- Ga7N3Sb3As (P1): DFT-LDA (remark: doubtful: it includes the strain energy of another functional's geometry) mixing energy relative to Ga7N3As4 and Ga7N3Sb4 in the R3 structure 11.81 meV/atom